DFT results

OZn, substitutional silver impurity at the zinc site complexed with a substitutional magnesium impurity at the zinc site, charge -1 | DFT (r2SCAN) | Bader charge of O (one atom 1.3 Å from the defect's centre) -1.33 e | Bader charge of O (one atom 2.2 Å from the defect's centre) -1.36 e | Bader charge of Zn (one atom 2.8 Å from the defect's centre) 1.27 e | Bader charge of O (mean over 2 atoms 2.8 Å from the defect's centre) -1.25 e | Bader charge of O (one atom 3.1 Å from the defect's centre) -1.35 e | Bader charge of O (one atom 3.2 Å from the defect's centre) -1.35 e
orthorhombic Pmc2₁ MgZnO2 with Cl at 2.6×10²¹ cm⁻³ on 6.25% of O sites, ordered alloy, periodic array of neutral dopants, site beside 2 Mg and 2 Zn, at the undoped r2SCAN lattice, site symmetry m, no spin-orbit coupling | HSE06 on r²SCAN geometries (remark: not checked against measurements; another form is close in energy, and other methods may prefer it) | shift on doping of the lowest level into which the valence band edge splits -0.472 eV | spectral weight of the lowest level into which the valence band edge splits 12 % | shift on doping of the second-lowest level into which the valence band edge splits -0.075 eV | spectral weight of the second-lowest level into which the valence band edge splits 77 %
elementary step Ni(CH2CHCH2)2* → Ni(CH2CHCH2)(CH2CHCH)* + H* on NiSi(111) (Ni/Si termination, Si precoverage 2.6 nm⁻²), 1.16 nm² cell | optB88-vdW//rev-vdW-DF2 (remark: the same calculation in rev-vdW-DF2 missed its lab check on clean surfaces' barriers; the barrier may be too low, as DFT didn't follow the whole path) | activation barrier from the adsorbed reactant 1.36 eV | energy of the transition state relative to the gas-phase reactant -0.46 eV
amorphous indium gallium zinc oxide with an atomic ratio of In:Ga:Zn = 2:1:2, O atom (bonded to 1 In and 3 Zn at 2.00 to 2.19 Å), defect-free, quenched sample 7 | HSE06 on r²SCAN geometries (remark: such values missed their lab check; a learned potential made the glass) | quadrupole coupling C_Q of ¹⁷O -2.74 MHz